HfZrTi2Si3Ge (Pm, #6)
functional: WC
formation energy: -0.83 eV/atom

ZnGeN2 (R3m)
functional: r²SCAN+rVV10
formation energy: -0.19 eV/atom

Ag2NiSn (P4/nmm, #129)
functional: LDA
remark: doubtful: it includes the strain energy of another functional's geometry
formation energy: 0.02 eV/atom

Zr4Si5Ge3 (Cm, #8)
functional: PBEsol
formation energy: -0.73 eV/atom

Fe4NiPd3B8 (Cm)
functional: MACE-MPA-0 (machine-learned potential)
formation energy: -0.15 eV/atom

TiMoWSnS8 (P-1, #2)
functional: PBE
formation energy: -0.67 eV/atom

YGaO3 (R32, #155)
functional: LDA
formation energy: -2.95 eV/atom

Ge2SiC (Cm, #8)
functional: MACE-MPA-0 (machine-learned potential)
formation energy: 0.42 eV/atom

Li4NiPdAs4 (C2/m, #12)
functional: PW91
remark: doubtful: it includes the strain energy of another functional's geometry
formation energy: -0.49 eV/atom

YIn3O6 (Pm, #6)
functional: r²SCAN
formation energy: -2.28 eV/atom

NaH3SeO5 (Cc, #9)
functional: LDA
remark: doubtful: it includes the strain energy of another functional's geometry
formation energy: -1.28 eV/atom

GeSeS (Cc, #9)
functional: PBEsol
remark: doubtful: it includes the strain energy of another functional's geometry
formation energy: -0.27 eV/atom

Y3Sc4N7 (C2/m, #12)
functional: PET-OMat-S (machine-learned potential)
formation energy: -1.84 eV/atom

WSSe (P-3m1, #164), 2D form, 1-layer slab
functional: PET-OMat-S+D3(BJ) (machine-learned potential)
formation energy: -0.65 eV/atom

Pt8GeSi3 (C2/m)
functional: rSCAN
remark: doubtful: it includes the strain energy of another functional's geometry
formation energy: -0.66 eV/atom

Ga3ScAl2N6 (P31m)
functional: LDA
remark: doubtful: it includes the strain energy of another functional's geometry
formation energy: -1.26 eV/atom

AgNaTiO3 (C2/c, #15)
functional: LDA
remark: doubtful: it includes the strain energy of another functional's geometry
formation energy: -2.07 eV/atom

mikasaite (Fe2S3O12)
functional: PBEsol
formation energy: -1.39 eV/atom
experiment: formation enthalpy = -2583 kJ/mol (298.15 K)

SrPtGe3 (I4mm, #107)
functional: PET-OMat-S (machine-learned potential)
formation energy: -0.63 eV/atom

Zr2SnGeSi2N8 (Pm)
functional: MACE-MPA-0 (machine-learned potential)
formation energy: -0.70 eV/atom

Ta2Nb3VN6 (P3, #143)
functional: BLYP
formation energy: -1.28 eV/atom

ZrCuSi2 (P4/nmm, #129)
functional: PET-MAD-S 1.6 (machine-learned potential)
formation energy: -0.55 eV/atom

GeBiSbTe4 (R3m, #160), 2D form, 1-layer slab
functional: PET-OMAD-S (machine-learned potential)
remark: doubtful: it includes the strain energy of another functional's geometry
formation energy: -0.13 eV/atom

Zr4CoAu (I422)
functional: MACE-MPA-0 (machine-learned potential)
formation energy: -0.28 eV/atom